Simulation summary

crystal, space group, functional, calculated E_g (1L) [eV]
PtTe2F, "C2/m, No. 12", DFT-HSE06, 0.95
K2Pb3(CO3)3F2, "P6_3/mmc, No. 194", DFT-HSE06, 4.55